## zincblende ZnTe, zinc–tellurium divacancy (Va(Zn)–Va(Te)), lowest-energy configuration for each charge state
HSE06 hybrid DFT results
remark: not checked against measurements
V_rel (q = 0): 3.7 Å^3
slope of the defect formation energy versus biaxial strain in the (001) plane (tensile positive) for charge state 0: -10 meV/%
strain sensitivity of the defect formation energy under [110] uniaxial tensile stress, signed minimum over orientations (q = 0): -13 meV/%
dE_f/dε for uniaxial stress ∥ [110] (ε > 0 in tension, q = 0, max. over orientations): 3 meV/%

## amorphous In-Zn oxide (In:Zn = 1:5), Zn atom (bonded to 4 O; 3.75 Å from the defect) at an O vacancy (charge +2; the missing O was bonded to 4 Zn; nearest metals Zn at 2.2 Å, Zn at 2.2 Å, Zn at 2.3 Å, Zn at 2.6 Å and In at 2.9 Å)
r2SCAN meta-GGA results
remark: not checked against measurements; a learned potential made the glass; without the cell's charged background, about 0.2 eV higher per unit of positive charge; with the core hole its sign may differ
initial-state Zn 1s binding energy relative to the average for zinc in the defect-free film: -0.13 eV
initial-state Zn 1s core-level shift (CLS) from the same atom's binding energy in the pristine structure: 0.03 eV

## clean Si(100)-p(2×2) with buckled dimers, gain peak (mostly the C-H stretch of CH bonded to two C and Hf) in the infrared difference spectrum (after less before, reacting groups only, field normal to the surface, 20 cm-1 line width) of the step HfCp(NMe2)3 → Hf(C5H5)(NMe2)2* + NMe2*, lateral cell size 1.2 nm²
r2SCAN+rVV10 results
remark: the product may have lower forms
ω_harm: 3148 cm-1

## non-crystalline In-Ga oxide of metal composition In:Ga = 1:1, O atom (bonded to 3 In at 2.07 to 2.11 Å), pristine, quenched model 7
r2SCAN meta-GGA results
remark: such values missed their lab check; a learned potential made the glass
¹⁷O quadrupole coupling C_Q (eQV_zz/h): 4.19 MHz
EFG asymmetry parameter η: 0.39

## a free-standing (111) film of 6 cation layers cut from polar orthorhombic (Pca21) Hf0.5Zr0.5O2, polar axis c, Hf and Zr in alternate planes, with 1 × (OH⁻ added on the positive face and H⁺ added on the negative face), doped with 1 Ge for Hf per 45 Å² cell, dopants in the outermost cation layer at the polarization's positive face
one-shot HSE06 on r2SCAN+rVV10 orbitals and geometries results
remark: not checked against measurements; sensitive to the arrangement of H; the k-mesh can miss a band edge
ionization energy (IE) of the surface toward which the polarization points: 8.57 eV
ionization potential of the negatively polarized surface: 6.80 eV
depth of the conduction band minimum below the vacuum level of the positive polar face: 3.22 eV
electron affinity χ of the negatively poled surface: 1.45 eV
calculated bandgap (counting any surface states): 5.3 eV

## hexagonal GaN, N-Sc pair (Nᵢ–Sc(Ga)), charge +2, spin 1/2, about Cs symmetry, nucleus: Ga with 4 N at 1.91 to 2.01 Å, 4.54 Å from the atom with the most spin, mean of 2 alike
DD-PBE0 on HSE06 geometries results
remark: the sign means little, as η is near 1
C_Q(⁶⁹Ga): 19.6 MHz

## wurtzite BeO, H-B pair (Hᵢ–B(Be)), charge -4, C1 symmetry, local vibrational mode: the 2nd highest of 2, a bend or wag of H across its bond to B
r2SCAN meta-GGA results
remark: the structure may be metastable in r2SCAN
harmonic vibrational wavenumber: 1225 cm-1
ω_harm (defect B: ¹¹B → ¹⁰B): 1228 cm-1
harmonic vibrational frequency with ¹⁸O substituted for ¹⁶O at an O site 1.52 Å from the defect B atom: 1221 cm-1

## corundum (Al₂O₃), Si-C pair (Si(Al)–C(O)), charge 0, spin 1/2, about C1 symmetry, nucleus: Al with 5 O at 1.88 to 2.02 Å and 1 C at 1.92 Å, 1.92 Å from the atom with the most spin
r2SCAN on HSE06 geometries results
remark: the isotropic part lacks core polarization
isotropic hyperfine parameter a for ²⁷Al: -23.1 MHz
b(²⁷Al) = (A_∥ − A_iso)/2: 2.58 MHz

## reaction Ru(Me-amd)2(CO)2* → Ru(Me-amd)(CO)2* + Me-amd* on Ru(0001) precovered with 10.1 H per nm², 1.59 nm² cell, Me-amd: N,N'-dimethylacetamidinate
RPBE//rev-vdW-DF2 results
remark: the search may have missed a lower arrangement of the layer; the clean surface was searched harder than the layer; it binds differently on the clean surface
coverage-induced shift of the transition-state energy from its clean-surface value, both relative to the gas phase: 1.41 eV

## Al₂O₃ on InGaZn₄O₇ (both amorphous), Zn atom (bonded to 3 O at 1.88 Å; 2.6 Å from the defect's centre; 2.7 Å into the amorphous InGaZn4O7 from the interface) at an O vacancy (charge +2; 1.4 Å into the amorphous InGaZn4O7 from the interface) in a stack
PBEsol ΔSCF on HSE06 geometries results
remark: atoms' shifts narrowly missed their lab check; one small model of the interface
change in the same atom's Zn 2p binding energy on introducing the defect: 0.95 eV
initial-state component of the Zn 2p CLS vs. the same atom in the defect-free cell: 1.17 eV
final-state term of ΔE_B(Zn 2p) relative to the same atom in the defect-free model: -0.22 eV

## Ir(100) surface carrying 3.4 adsorbed nitrogen atoms per nm², with no termination before adsorption, reaction N(g) → N(surface), lateral cell area of 1.18 nm²
r2SCAN+rVV10 results
remark: this method missed its lab check; a rebuilt layer, which a real surface needn't reach
mean energy change of the reaction on going from zero to this coverage: -5.18 eV

## zero-bias junction of FE Hf₀.₅Zr₀.₅O₂(001) (Pca2_1) with Ti-terminated TiN(111) on both sides, 8 cation planes thick, ordered alloy, rock-salt TiN strained to fit the film, abrupt single-domain model, polarization counted from cubic fluorite, with 1 O added for each outermost cation at its top interface, polarized away from the top interface
HSE06 band edges on the r2SCAN+rVV10 line-up results
remark: this method missed its lab check; the film became distorted at an interface
φ_Bn at the interface where P points from the film into the electrode: 0.80 eV

## dissociation of adsorbed CH₃OH into adsorbed CH₃O and H on O-precovered Mo(110) (8.0 O atoms per nm²), simulation cell of 1.12 nm² in the surface plane
harmonic transition-state theory on optB88-vdW//rev-vdW-DF2 results
remark: the same calculation in rev-vdW-DF2 missed its lab check on clean surfaces' barriers
base-10 logarithm of the forward reaction rate constant in s⁻¹ at 200 °C: 7.6
base-10 logarithm of the forward reaction rate constant in s⁻¹ at 300 °C: 8.6
base-10 logarithm of the forward reaction rate constant in s⁻¹ at 400 °C: 9.3
log10 of the backward rate constant in site⁻¹ s⁻¹ at 300 °C and unit coverages: -2.5

## 2H-AlN, H-Zn pair (Hᵢ–Zn(Al)), charge -1, spin 1/2, about Cs symmetry, nucleus: Zn with 4 N at 2.01 to 2.04 Å, part of the defect, 2.37 Å from the atom with the most spin
HSE06 hybrid DFT results
remark: this charge is never the stable one; the isotropic part lacks core polarization
isotropic hyperfine coupling constant of ⁶⁷Zn: 2.80 MHz
axial hyperfine parameter b(⁶⁷Zn) (where A∥ = a + 2b): 0.28 MHz

## amorphous In-Zn oxide (In:Zn = 1:2), In atom (with a share of the trapped electrons; neighbours O at 2.11, 2.21 and 2.22 Å; nearest metal Zn at 2.61 Å; 2.76 Å from the defect) at interstitial H (charge -1; as a hydroxyl; nearest metals In at 2.5 Å, In at 2.6 Å, In at 2.8 Å, In at 2.9 Å and In at 3.3 Å)
r2SCAN meta-GGA results
remark: such values missed their lab check, which had only other elements; a learned potential made the glass; metals trap two of the electrons, and in HSE06 such forms are almost never as stable as charge +1; includes a lasting rearrangement of the glass
¹¹⁵In C_Q: -426 MHz
EFG asymmetry parameter η: 0.37

## alpha-quartz SiO2 (P3221), Cd on Si's site, charge +1, spin 3/2, about C1 symmetry, nucleus: Si with 4 O at 1.60 to 1.67 Å, 1.67 Å from the atom with the most spin
HSE06 hybrid DFT results
remark: a lower, rearranged state exists; the isotropic part lacks core polarization
²⁹Si isotropic hyperfine coupling constant: 11.4 MHz
b(²⁹Si) (A∥ = a + 2b): 0.46 MHz

## the aqueous cleavage of the Si-H bond of Si(SiH3)2F-H (a cluster model of silicon) by acid hydrolysis with H3O⁺, 3 further explicit waters, etchant at 1 mol/L, associative path
r2SCAN-D4/SMD//B3LYP-D4 results
remark: this method missed its lab check; the change with temperature is unreliable; probably too high, as the hydronium must stay beside the bond
common logarithm of the transition-state theory (TST) rate per bond per second in 1 molar etchant at 80 °C: -1.6
common logarithm of the transition-state theory (TST) rate per bond per second in 1 molar etchant at 160 °C: -0.7

## Re-doped In₂O₃ (Ia-3, 9.5×10²⁰ cm⁻³, 3.12% of In sites substituted), ordered array of neutral impurities, 6 nearest-neighbor O, pure host's r2SCAN lattice, local symmetry -3, spin-orbit coupling neglected
HSE06 on r2SCAN geometries results
remark: not checked against measurements
electron Fermi energy referenced to the conduction band edge: 1.192 eV

## alpha-quartz GeO2 (P3121), P on Ge's site, charge +1, C2 symmetry, local vibrational mode: the highest of 9
PBEsol at r2SCAN's lattice results
remark: its lab check passed, but had no case like this
harmonic vibrational wavenumber: 1058 cm-1

## MgZnSe2 (P-4m2), Mo on Zn's site, an ordered alloy
r2SCAN+rVV10 with HSE06 band edges results
remark: less sure for a partly filled d or f shell; the host's gap may be too narrow
(+2/+1) level relative to the valence band maximum: 1.04 eV
(+2/+1) level's depth below the conduction band minimum: 1.90 eV
(+1/0) level relative to the valence band maximum: 1.75 eV
(+1/0) level's depth below the conduction band minimum: 1.19 eV
(0/-1) level relative to the valence band maximum: 2.63 eV
(0/-1) level's depth below the conduction band minimum: 0.32 eV

## cubic BAs (F-43m), Ge on B's site, net spin 0 μB at charge +1 and 1 μB at charge 0
HISS results
remark: such values missed their lab check
vertical PL energy, valence band hole captured by the defect at q = 0: 2.13 eV

## bilayer of GaSe-type GaInSe2 (Se-Ga-In-Se from the bottom) in AbbA CaaC stacking, stacking written from the bottom layer up, anion sites capitalized
r2SCAN+rVV10 results
remark: not checked against measurements
calculated bandgap: 1.5 eV

## In-Ga-Zn oxide (amorphous, 2:3:1 metal atomic ratio), O atom (neighbours Ga at 1.89 Å (which has 4 O), Ga at 1.97 Å (4 O), In at 2.20 Å (5 O); 1.97 Å from the defect) at an O vacancy (charge +2; the missing O was bonded to 1 In and 2 Ga; nearest metals Ga at 2.0 Å, In at 2.0 Å, Ga at 3.0 Å, Ga at 3.1 Å and Ga at 3.5 Å), 1 eV smearing, energy calibration from the experimental ZnO peak position
LAK with a full core hole on r2SCAN geometries results
remark: not checked against measurements; a learned potential made the glass
O K-edge absorption cross section at the 1st of 4 peaks: 1.17 Mb
O K-edge XAS intensity at the top of peak 2 of 4 (as a cross section): 0.66 Mb
O K-edge XANES intensity at the top of peak 3 of 4 (as a cross section): 0.56 Mb
O K-edge XAS intensity at the top of peak 4 of 4 (as a cross section): 0.47 Mb

## monoclinic HfO2 (P21/c), Ca on Hf's site next to N on O's site, charge +1, spin 1, on the O site with 3 Hf at a mean 2.08 Å, about C1 symmetry, nucleus: Hf with 7 O at 2.03 to 2.36 Å, 3.13 Å from the atom with the most spin
PBEsol on HSE06 geometries results
remark: the isotropic part lacks core polarization
Hf-177 isotropic HFCC: 14.7 MHz
axial part (A∥ − A_iso)/2 of the ¹⁷⁷Hf hyperfine tensor: 2.00 MHz

## the gas-phase abstraction Ru(MeCp)2 + NH2 → Ru(cyclo[C(CH2)CHCHCHCH])(MeCp) + NH3
PW6B95-D3(BJ)//ωB97X-D3(BJ) results
remark: the same calculation in ωB97M-V missed its lab check on transition metals' reaction enthalpies
ΔH_r(T = 298 K): -62.5 kJ/mol

## amorphous SiO₂ with an orthorhombic Hf₀.₅Zr₀.₅O₂(100) overlayer, O vacancy with added 2 F (charge 0; at the interface; nearest its centre are F at 1.0 Å, Hf at 1.6 Å and F at 1.7 Å) in a stack
PBEsol on HSE06 geometries results
remark: atoms' shifts narrowly missed their lab check; one small model of the interface; the alloy is an ordered stand-in
defect-induced initial-state O 1s core-level shift for one atom 3.7 Å from the defect center: -0.01 eV
initial-state O 1s BE shift due to the defect for the atom with the lower of 2 distinct values 3.8 Å from its center: -0.16 eV
initial-state O 1s core-level shift (CLS) in binding energy due to the defect for a single atom at 3.8 Å from its centre (higher in value of 2 inequivalent sites there): 0.20 eV
defect-induced initial-state O 1s core-level shift for one atom 3.9 Å from the defect center: -0.01 eV
defect-induced initial-state O 1s core-level shift for one atom 4.1 Å from the defect center: -0.05 eV
defect-induced initial-state O 1s core-level shift for one atom 4.8 Å from the defect center: 0.07 eV

## bare Ta(110), ordered monolayer of the phosphonic acid C11H23O3P (R-PO(OH)2 → RPO3H* + ½ H2, R = undec-10-enyl)
BEEF-vdW on rev-vdW-DF2 geometries results
remark: not checked against measurements; a small difference, which magnifies errors
ΔE per added molecule (3.72 → 4.35 molecules/nm², ΔE < 0 favorable): -3.6 eV
ΔE per added molecule (4.35 → 5.21 molecules/nm², ΔE < 0 favorable): -1.1 eV

## ScAl (Pm-3m), Nb on Sc's site
RPBE on r2SCAN geometries results
remark: not checked against measurements
Nb impurity formation energy, referenced to bulk Nb and bulk Sc: 1.03 eV

## lone bismuth adatom on monolayer MoTe₂
transition-state theory on PBEsol with r2SCAN+rVV10's prefactor results
remark: the same calculation in r2SCAN+rVV10 missed its lab check on barriers; a closer site of lower spin may have been missed
hopping rate per path in the easiest direction at 25 °C: 1.2e+10 s⁻¹
hopping rate per path in the easiest direction at 100 °C: 2.6e+10 s⁻¹

## H interstitial near the Ge(001) interface with HfO₂, 0.2 Å into the Ge from interface 1, the upper (001) face of Ge against HfO2, bonded to 1 O at charge +1, bonded to 1 O at charge -1
HISS results
remark: one site in one model; one charge is only metastable; its rebonding leaves an atom further out short of a bond; the H stays a proton, with its electrons on the stack's own atoms; the same calculation in HSE06 missed its lab check
trap energy E_T − E_V for the 0/-1 transition, referenced to the Ge valence band: -0.57 eV

## diffusion of the pair of substitutional C and a vacancy on Si sites in bulk fluorite CoSi2
RPBE results
remark: not checked against measurements
activation barrier for migration: 1.31 eV

## GaP (F-43m) with a substitutional germanium concentration of 1.5×10²¹ cm⁻³ (6.25% of the phosphorus sublattice), neutral dopants in a periodic supercell, undoped r2SCAN lattice parameters, without SOC
HSE06 on r2SCAN geometries results
remark: not checked against measurements
E_VBM − E_F (pristine host, rigid bands, equal hole concentration): 0.341 eV
N(E_F) of the undoped host with rigid bands at the same hole concentration: 7.1e+21 per eV per cm³